DFT results

crystal & case & functional & remark & initial-state O 1s binding energy relative to the average for oxygen in the defect-free film [eV] & O 1s binding energy shift in the initial-state approximation, relative to the same atom without the defect [eV] \\
\hline
amorphous phase of In-Ga-Zn-O with 1:4:1 cation stoichiometry & O atom (bonded to 1 In and 2 Ga; 3.62 Å from the defect) at interstitial H (charge +1; as a hydroxyl; nearest metals Ga at 2.4 Å, Ga at 2.6 Å, In at 2.6 Å, Zn at 2.8 Å and In at 3.3 Å) & r²SCAN & not checked against measurements; a learned potential made the glass; includes a lasting rearrangement of the glass; without the cell's charged background, about 0.2 eV higher per unit of positive charge; with the core hole its sign may differ & -0.03 & 0.20 \\